DFT results

When an In atom (bonded to 5 O; to 6 O without the defect; 2.57 Å from the defect) at an O vacancy (charge 0; the missing O was bonded to 3 In and 1 Ga; nearest metals Ga at 1.8 Å, In at 2.0 Å, In at 2.3 Å, In at 2.6 Å and Ga at 3.6 Å) in am-InGaZnO4 is calculated with LAK on r²SCAN geometries (remark: such values missed their lab check, which had only other elements; a learned potential made the glass; it may ionize in a larger cell; the sign means little, as η is near 1), the C_Q(¹¹⁵In) is -175 MHz.